Simulation summary

With r2SCAN with semicore states, we obtain for an O atom (bonded to 2 In and 1 Zn at 1.90 to 2.15 Å) in amorphous In-Ga-Zn-O (In:Ga:Zn = 1:1:2) (undefected host, quenched structure no. 3) (remark: such values missed their lab check; a learned potential made the glass) a ¹⁷O quadrupolar coupling constant C_Q of 4.74 MHz. Calculations on an O atom (bonded to 3 Ga and 1 Zn; 2.66 Å from the defect) at interstitial H (charge -1; as H on metal; nearest metals Zn at 1.6 Å, Ga at 2.6 Å, Ga at 2.7 Å, Ga at 3.1 Å and Ga at 3.1 Å) in amorphous In-Ga-Zn-O (In:Ga:Zn = 2:3:1) with r2SCAN (remark: such values missed their lab check; a learned potential made the glass; usually not the lowest form at this charge) yield a ¹⁷O quadrupolar coupling constant C_Q of -3.27 MHz and a quadrupolar asymmetry of 0.82. Calculations on an O atom (bonded to 2 In and 2 Zn; 3.24 Å from the defect) at an O vacancy (charge 0; the missing O was bonded to 2 In and 2 Zn; nearest metals In at 1.4 Å, Zn at 2.1 Å, In at 2.7 Å, Zn at 3.2 Å and Zn at 3.3 Å) in amorphous In-Zn-O with In:Zn = 1:3 with r2SCAN (remark: such values missed their lab check; a learned potential made the glass; includes a lasting rearrangement of the glass) yield a ¹⁷O quadrupolar coupling constant C_Q of -2.81 MHz and a quadrupolar asymmetry of 0.56. With r2SCAN, we obtain for an O atom (neighbours Ga at 1.93 Å (which has 4 O), Zn at 1.96 Å (3 O), Zn at 1.97 Å (4 O), In at 2.25 Å (6 O); 2.26 Å from the defect) at an O vacancy (charge 0; the missing O was bonded to 2 In, 1 Ga and 1 Zn; nearest metals Zn at 1.8 Å, In at 1.8 Å, Ga at 2.3 Å, In at 2.6 Å and Zn at 3.3 Å) in amorphous In-Ga-Zn-O (In:Ga:Zn = 1:3:6) (remark: such values missed their lab check; a learned potential made the glass; it may ionize in a larger cell; the sign means little, as η is near 1) a ¹⁷O quadrupolar coupling constant C_Q of -1.81 MHz and a quadrupolar asymmetry of 0.95. Calculations on an O atom (bonded to 2 In, 1 Ga and 1 Zn; 3.79 Å from the defect) at an O vacancy holding one H (charge +1; as H on metal; the missing O was bonded to 1 In, 1 Ga and 1 Zn; nearest metals Zn at 1.7 Å, Ga at 2.0 Å, In at 2.6 Å, Ga at 3.1 Å and Ga at 3.2 Å) in amorphous In-Ga-Zn oxide (In:Ga:Zn = 1:3:2) with LAK on r2SCAN geometries (remark: such values missed their lab check; a learned potential made the glass; the sign means little, as η is near 1) yield a ¹⁷O quadrupolar coupling constant C_Q of 2.82 MHz. Calculations on an O atom (bonded to 2 In and 1 Ga; 3.39 Å from the defect) at interstitial H (charge -1; as a hydroxyl; nearest metals In at 2.7 Å, In at 2.7 Å, In at 2.9 Å, In at 3.0 Å and Ga at 3.0 Å) in amorphous In-Ga-Zn oxide (In:Ga:Zn = 3:1:1) with HSE06 on r2SCAN geometries (remark: such values missed their lab check; a learned potential made the glass; metals trap two of the electrons, and in HSE06 such forms are almost never as stable as charge +1) yield a ¹⁷O quadrupolar coupling constant C_Q of 4.46 MHz. With LAK on r2SCAN geometries, we obtain for an O atom (bonded to 2 Ga and 1 Zn; 2.87 Å from the defect) at an O vacancy holding one H (charge +1; as H on metal; the missing O was bonded to 2 In, 1 Ga and 1 Zn; nearest metals Ga at 2.0 Å, In at 2.0 Å, In at 2.5 Å, Zn at 2.8 Å and Zn at 3.5 Å) in underdense amorphous InGaZnO4 of density 4.75 g/cm³ (remark: such values missed their lab check; a learned potential made the glass) a ¹⁷O quadrupolar coupling constant C_Q of 4.63 MHz. Calculations on an O atom (bonded to 2 In and 2 Ga; 3.78 Å from the defect) at an O vacancy (charge 0; the missing O was bonded to 1 In and 2 Ga; nearest metals Ga at 1.3 Å, Ga at 1.6 Å, In at 2.2 Å, In at 3.4 Å and Ga at 3.4 Å) in amorphous In-Ga-Zn-O (In:Ga:Zn = 1:4:1) with r2SCAN (remark: such values missed their lab check; a learned potential made the glass) yield a ¹⁷O quadrupolar coupling constant C_Q of 2.10 MHz and a quadrupolar asymmetry of 0.65. Calculations on an O atom (bonded to 2 In and 1 Ga at 1.84 to 2.17 Å) in amorphous In-Ga-Zn-O (In:Ga:Zn = 2:1:1) (undefected host, quenched structure no. 7) with HSE06 on r2SCAN geometries (remark: such values missed their lab check; a learned potential made the glass; the sign means little, as η is near 1) yield a ¹⁷O quadrupolar coupling constant C_Q of -4.84 MHz. Calculations on an O atom (bonded to 2 In and 2 Ga at 1.90 to 2.19 Å) in amorphous In-Ga-O with In:Ga = 3:1 (undefected host, quenched structure no. 1) with r2SCAN (remark: such values missed their lab check; a learned potential made the glass) yield a ¹⁷O quadrupolar coupling constant C_Q of 2.35 MHz and a quadrupolar asymmetry of 0.33. With r2SCAN, we obtain for an O atom (bonded to 1 In and 2 Ga at 1.85 to 2.15 Å) in amorphous In-Ga-O with In:Ga = 1:1 (undefected host, quenched structure no. 3) (remark: such values missed their lab check; a learned potential made the glass) a ¹⁷O quadrupolar coupling constant C_Q of 4.08 MHz and a quadrupolar asymmetry of 0.17. With r2SCAN, we obtain for an O atom (bonded to 4 In; 2.87 Å from the defect) at interstitial H (charge +1; as a hydroxyl; nearest metals In at 2.6 Å, In at 2.8 Å, In at 2.9 Å, In at 3.2 Å and In at 3.3 Å) in amorphous form of In2O3 (remark: such values missed their lab check; a learned potential made the glass) a ¹⁷O quadrupolar coupling constant C_Q of -2.17 MHz and a quadrupolar asymmetry of 0.50. Calculations on an O atom (bonded to 2 Ga and 1 Zn; 2.97 Å from the defect) at an O vacancy holding one H (charge +1; as H on metal; the missing O was bonded to 1 Ga and 2 Zn; nearest metals Ga at 1.9 Å, Zn at 2.0 Å, Zn at 2.6 Å, Zn at 2.8 Å and Zn at 2.9 Å) in amorphous Ga-Zn-O with Ga:Zn = 1:5 with HSE06 on r2SCAN geometries (remark: such values missed their lab check; a learned potential made the glass; includes a lasting rearrangement of the glass) yield a ¹⁷O quadrupolar coupling constant C_Q of 5.12 MHz. With LAK on r2SCAN geometries, we obtain for an O atom (bonded to 1 In and 2 Zn; 3.38 Å from the defect) at an O vacancy (charge +2; the missing O was bonded to 1 In and 3 Zn; nearest metals Zn at 1.8 Å, Zn at 2.7 Å, In at 3.1 Å, Zn at 3.5 Å and Ga at 3.6 Å) in amorphous In-Ga-Zn oxide (In:Ga:Zn = 2:1:2) (remark: such values missed their lab check; a learned potential made the glass; includes a lasting rearrangement of the glass) a ¹⁷O quadrupolar coupling constant C_Q of 3.50 MHz. Calculations on an O atom (neighbours Zn at 1.94 Å (which has 4 O), Zn at 1.96 Å (4 O), Zn at 1.96 Å (4 O), In at 2.28 Å (6 O); 3.84 Å from the defect) at an O vacancy holding one H (charge +1; as H on metal; the missing O was bonded to 2 In and 2 Zn; nearest metals Zn at 2.0 Å, In at 2.2 Å, Zn at 2.2 Å, In at 2.3 Å and Ga at 3.7 Å) in amorphous In-Ga-Zn-O (In:Ga:Zn = 5:1:6) with LAK on r2SCAN geometries (remark: such values missed their lab check; a learned potential made the glass) yield a ¹⁷O quadrupolar coupling constant C_Q of 1.51 MHz and a quadrupolar asymmetry of 0.61. Calculations on an O atom (bonded to 1 In, 1 Ga and 1 Zn at 1.81 to 2.11 Å) in amorphous In-Ga-Zn-O (In:Ga:Zn = 2:2:1) (undefected host, quenched structure no. 1) with r2SCAN with semicore states (remark: such values missed their lab check; a learned potential made the glass) yield a ¹⁷O quadrupolar coupling constant C_Q of 6.14 MHz. With HSE06 on r2SCAN geometries, we obtain for an O atom (bonded to 1 In and 2 Ga; 3.21 Å from the defect) at an O vacancy (charge +2; the missing O was bonded to 1 In and 2 Ga; nearest metals Ga at 2.0 Å, In at 2.4 Å, Ga at 2.5 Å, Ga at 3.4 Å and Ga at 3.7 Å) in amorphous In-Ga-O with In:Ga = 1:5 (remark: such values missed their lab check; a learned potential made the glass; the structure isn't a minimum in HSE06; includes a lasting rearrangement of the glass) a ¹⁷O quadrupolar coupling constant C_Q of 3.52 MHz. With r2SCAN, we obtain for an O atom (bonded to 4 Zn; 3.20 Å from the defect) at an O vacancy holding one H (charge -1; as H on metal; the missing O was bonded to 2 Ga and 2 Zn; nearest metals Ga at 1.3 Å, Zn at 1.8 Å, Zn at 2.1 Å, Zn at 3.2 Å and Zn at 3.4 Å) in amorphous Ga-Zn-O with Ga:Zn = 1:1 (remark: such values missed their lab check; a learned potential made the glass; metals trap two of the electrons, and in HSE06 such forms are almost never as stable as charge +1) a ¹⁷O quadrupolar coupling constant C_Q of 0.92 MHz and a quadrupolar asymmetry of 0.80. With LAK on r2SCAN geometries, we obtain for an O atom (bonded to 1 In and 2 Zn at 1.90 to 2.11 Å) in amorphous In-Zn-O with In:Zn = 1:1 (undefected host, quenched structure no. 3) (remark: such values missed their lab check; a learned potential made the glass) a ¹⁷O quadrupolar coupling constant C_Q of 2.10 MHz. With LAK on r2SCAN geometries, we obtain for an O atom (bonded to 2 In and 2 Zn; to 2 In and 1 Zn without the defect; 3.87 Å from the defect) at interstitial H (charge -1; as a hydroxyl; nearest metals Ga at 2.5 Å, Zn at 2.7 Å, In at 2.7 Å, Zn at 3.1 Å and In at 3.2 Å) in amorphous In-Ga-Zn-O (In:Ga:Zn = 4:1:1) (remark: such values missed their lab check; a learned potential made the glass; it may ionize in a larger cell; metals trap two of the electrons, and in HSE06 such forms are almost never as stable as charge +1) a ¹⁷O quadrupolar coupling constant C_Q of 2.52 MHz. With HSE06 on r2SCAN geometries, we obtain for an O atom (bonded to 2 Ga and 1 Zn; 2.80 Å from the defect) at an O vacancy holding one H (charge +1; as H on metal; the missing O was bonded to 1 In, 1 Ga and 2 Zn; nearest metals Ga at 1.7 Å, In at 2.2 Å, Zn at 2.9 Å, Zn at 3.0 Å and Zn at 3.0 Å) in amorphous In-Ga-Zn-O (In:Ga:Zn = 3:1:2) (remark: such values missed their lab check; a learned potential made the glass; includes a lasting rearrangement of the glass) a ¹⁷O quadrupolar coupling constant C_Q of 4.19 MHz. Calculations on an O atom (bonded to 4 In; 3.55 Å from the defect) at interstitial H (charge +1; as a hydroxyl; nearest metals Zn at 2.4 Å, In at 2.6 Å, Ga at 2.6 Å, In at 2.7 Å and In at 2.8 Å) in amorphous In-Ga-Zn oxide (In:Ga:Zn = 10:1:1) with HSE06 on r2SCAN geometries (remark: such values missed their lab check; a learned potential made the glass) yield a ¹⁷O quadrupolar coupling constant C_Q of -2.98 MHz. Calculations on an O atom (bonded to 2 In and 2 Zn; 3.51 Å from the defect) at an O vacancy (charge +2; the missing O was bonded to 2 In and 2 Zn; nearest metals Zn at 2.4 Å, In at 2.4 Å, In at 2.4 Å, Zn at 2.9 Å and Zn at 3.4 Å) in amorphous In-Ga-Zn-O (In:Ga:Zn = 1:1:4) with HSE06 on r2SCAN geometries (remark: such values missed their lab check; a learned potential made the glass) yield a ¹⁷O quadrupolar coupling constant C_Q of 2.35 MHz. With LAK on r2SCAN geometries, we obtain for an O atom (neighbours Ga at 1.84 Å (which has 4 O), Ga at 1.90 Å (4 O), Ga at 2.01 Å (5 O); 3.74 Å from the defect) at interstitial H (charge -1; as H on metal; nearest metals Ga at 1.5 Å, Ga at 1.9 Å, Ga at 2.9 Å, Ga at 3.2 Å and Ga at 3.3 Å) in amorphous form of Ga2O3 (remark: such values missed their lab check; a learned potential made the glass; usually not the lowest form at this charge) a ¹⁷O quadrupolar coupling constant C_Q of 4.14 MHz and a quadrupolar asymmetry of 0.58.